We ran PBE on FeCoGa2 (P4/mmm) (-2.4% uniaxial strain along [110]) and found that its electronic density of states near the Fermi level (within about 0.2 eV) is 0.728 states/eV per atom, its ⟨vF⟩ is 2.697 10⁵ m/s, its spin polarisation near the Fermi level is -56.17 % and its maximum site-projected spin moment is 0.588 Bohr magnetons.